Calculated properties

Q: What does LAK on r2SCAN geometries give for an O atom (bonded to 2 Ga and 1 Zn; 3.50 Å from the defect) at an O vacancy holding one H (charge +1; as H on metal; the missing O was bonded to 1 In and 3 Zn; nearest metals Zn at 1.8 Å, Zn at 2.0 Å, In at 2.2 Å, Zn at 2.6 Å and Ga at 3.3 Å) in amorphous InGaZnO4 (remark: such values missed their lab check; a learned potential made the glass)?
A: The quadrupole coupling C_Q of ¹⁷O is 4.92 MHz.